Computed values

Compound, Symmetry, System, Method, Remark, Result
Al1 As1 In3 Sb3, Pmm2, -, PET-OMAD-S (machine-learned potential), -, ΔEf -0.11 eV/atom
Al2 Nb1 Ni9, P4/mmm, [100] axis strained uniaxially by -0.75%, GGA-PBEsol, doubtful, DOS near EF (about ±0.4 eV) 0.498 states/eV per atom